Computed values

- LiZnFeF6 (space group P42nm): r2SCAN+U enthalpy of formation -2.8 eV/atom
- RbOH (space group Cmc2_1): r2SCAN meta-GGA enthalpy of formation -1.4 eV/atom [observed: RbOH (P21/m): formation enthalpy = -413.7 kJ/mol (298 K)]
- Rb2CoO3 (space group Cmcm): r2SCAN+U maximum on-site magnetic moment 2.85 μB, μ_0M_s 0.00 T, lowest energy among non-FM spin configurations, referenced to FM -314 meV per magnetic atom
- (PCl4)(Cl2)(Br3) (space group P1): r2SCAN+D4 density 2.54 g/cm^3
- TlBe2(BO3)F2 (space group R32): HSE06 hybrid DFT calculated electronic band gap 5.6 eV
- Fe2PdBr8 (space group C2/m): r2SCAN+U+rVV10 maximum on-site magnetic moment 3.83 μB, μ_0M_s 0.00 T, lowest energy among non-FM spin configurations, referenced to FM -13 meV per magnetic atom
- BiAl(BO3)2 (space group R-3): r2SCAN meta-GGA net magnetization 0.0 Bohr magnetons per atom
- LaPt2Si2 (space group P4/nmm): DFT (PBE) cell volume per atom 19 Å3/atom